First-principles data

trigonal Ba<sub>3</sub>Mg<sub>2</sub>Cu<sub>2</sub>As<sub>4</sub> [#164] by HSE06 => calculated electronic band gap 0.90 eV